{"compound": "GaP (space group F-43m) doped with 7.7×10²⁰ cm⁻³ O occupying 3.12% of the P sublattice", "system": "neutral dopants in a periodic supercell, undoped r2SCAN lattice parameters, without SOC", "method": "LAK on r2SCAN geometries", "remark": "not checked against measurements; one dopant per cell can't show mixed charge states", "number of free carriers per dopant atom in the host bands": 0.00}
{"compound": "cubic ZnS (F-43m) with In/(In+Zn) = 1.56% (4.0×10²⁰ cm⁻³)", "system": "neutral dopants in a periodic supercell, undoped r2SCAN lattice parameters, without SOC", "method": "LAK on r2SCAN geometries", "remark": "not checked against measurements; one dopant per cell can't show mixed charge states", "number of free carriers per dopant atom in the host bands": 0.00}
{"compound": "GaAs (F-43m) with Tl on 6.25% of the Ga sites (1.4×10²¹ cm⁻³)", "system": "periodic array of neutral dopants, at the undoped r2SCAN lattice, no spin-orbit coupling", "method": "TASK on r2SCAN geometries", "remark": "not checked against measurements", "number of free carriers per dopant atom in the host bands": 0.00}
{"compound": "Mo_Ge-doped rutile-type GeO2 (P42/mnm) at 2.08% Ge-site occupancy (7.5×10^20 cm^-3)", "system": "neutral dopants in a periodic supercell, undoped r2SCAN lattice parameters, without SOC", "method": "TASK on r2SCAN geometries", "remark": "not checked against measurements; one dopant per cell can't show mixed charge states", "number of free carriers per dopant atom in the host bands": 0.00}
{"compound": "MgZnO2 (Pmc21) with Sn on 3.12% of the Mg sites (6.6×10²⁰ cm⁻³)", "system": "ordered alloy, periodic array of neutral dopants, at the undoped r2SCAN lattice, no spin-orbit coupling", "method": "r2SCAN", "remark": "not checked against measurements; one dopant per cell can't show mixed charge states", "number of free carriers per dopant atom in the host bands": 0.00}
{"compound": "2H-WS2 (P63/mmc) with Os on 4.17% of the W sites (7.7×10²⁰ cm⁻³)", "system": "bulk layered crystal, periodic array of neutral dopants, at the undoped r2SCAN+rVV10 lattice, site symmetry mm2, no spin-orbit coupling", "method": "TASK on r2SCAN+rVV10 geometries", "remark": "not checked against measurements; one dopant per cell can't show mixed charge states", "number of free carriers per dopant atom in the host bands": 0.00}
{"compound": "iron-doped 2H-MoS2 (P63/mmc) at a doping level of 7.7×10²⁰ atoms/cm³ (4.17% Mo-site substitution)", "system": "bulk layered material, dopants in the neutral charge state, periodically repeated, pristine-host r2SCAN+rVV10 cell, C2v (mm2) point symmetry at the dopant site, without SOC", "method": "TASK on r2SCAN+rVV10 geometries", "remark": "not checked against measurements; another form is close in energy, and other methods may prefer it; one dopant per cell can't show mixed charge states", "number of free carriers per dopant atom in the host bands": 0.00}
{"compound": "fluorine-doped 2H-WS2 (P63/mmc) at a doping level of 7.7×10²⁰ atoms/cm³ (2.08% S-site substitution)", "system": "bulk van der Waals crystal, ordered neutral dopants, lattice fixed at undoped-host r2SCAN+rVV10 values, m (Cs) site, without spin-orbit coupling", "method": "TASK on r2SCAN+rVV10 geometries", "remark": "not checked against measurements; another form is close in energy, and other methods may prefer it; one dopant per cell can't show mixed charge states", "number of free carriers per dopant atom in the host bands": 0.00}
{"compound": "Tl-substituted R3m InGaZnO4 (Ga-site fraction 6.25%, dopant density 7.7×10²⁰ cm⁻³)", "system": "crystalline, separate Ga and Zn layers, periodic dopants (q = 0), undoped r2SCAN cell, w/o SOC", "method": "r2SCAN", "remark": "not checked against measurements", "number of free carriers per dopant atom in the host bands": 0.00}
{"compound": "2H-WS2 (P63/mmc) with Se on 1% of the S sites (3.7×10²⁰ cm⁻³)", "system": "bulk layered crystal, periodic array of neutral dopants, at the undoped r2SCAN+rVV10 lattice, no spin-orbit coupling", "method": "r2SCAN on r2SCAN+rVV10 geometries", "remark": "not checked against measurements", "number of free carriers per dopant atom in the host bands": 0.00}
{"compound": "2H-WS2 (P63/mmc) with Fe on 4.17% of the W sites (7.7×10²⁰ cm⁻³)", "system": "bulk layered crystal, periodic array of neutral dopants, at the undoped r2SCAN+rVV10 lattice, site symmetry -6m2, no spin-orbit coupling", "method": "LAK on r2SCAN+rVV10 geometries", "remark": "not checked against measurements; another form is close in energy, and other methods may prefer it; one dopant per cell can't show mixed charge states", "number of free carriers per dopant atom in the host bands": 0.00}
{"compound": "heavily carbon-doped GaP (F-43m, 1.5×10²¹ dopant atoms/cm³ on 6.25% of the gallium sites)", "system": "neutral dopants in a periodic supercell, undoped r2SCAN lattice parameters, without SOC", "method": "r2SCAN", "remark": "not checked against measurements; one dopant per cell can't show mixed charge states", "number of free carriers per dopant atom in the host bands": 0.00}
{"compound": "anatase TiO2 (I41/amd) with Sn on 3.12% of the Ti sites (9.1×10²⁰ cm⁻³)", "system": "periodic array of neutral dopants, at the undoped r2SCAN lattice, no spin-orbit coupling", "method": "LAK on r2SCAN geometries", "remark": "not checked against measurements", "number of free carriers per dopant atom in the host bands": 0.00}
{"compound": "fluorine-doped 2H-MoTe2 (P63/mmc) at a doping level of 5.4×10²⁰ atoms/cm³ (2.08% Te-site substitution)", "system": "bulk van der Waals crystal, ordered neutral dopants, lattice fixed at undoped-host r2SCAN+rVV10 values, m (Cs) site, without spin-orbit coupling", "method": "TASK on r2SCAN+rVV10 geometries", "remark": "not checked against measurements; another form is close in energy, and other methods may prefer it; one dopant per cell can't show mixed charge states", "number of free carriers per dopant atom in the host bands": 0.00}
{"compound": "P63mc AlN containing 1.3×10²¹ cm⁻³ of C_Al substitutional defects (2.78% of Al sites)", "system": "supercell with periodic neutral dopants, lattice constants from r2SCAN for the undoped host, m site, no spin-orbit", "method": "LAK on r2SCAN geometries", "remark": "not checked against measurements; one dopant per cell can't show mixed charge states", "number of free carriers per dopant atom in the host bands": 0.00}
{"compound": "4H-SiC (P63mc) with Zn on 2.78% of the C sites (1.3×10²¹ cm⁻³)", "system": "periodic array of neutral dopants, site beside 4 Si (hexagonal), at the undoped r2SCAN lattice, site symmetry 3m, no spin-orbit coupling", "method": "r2SCAN", "remark": "not checked against measurements; another form is close in energy, and other methods may prefer it; one dopant per cell can't show mixed charge states", "number of free carriers per dopant atom in the host bands": 0.00}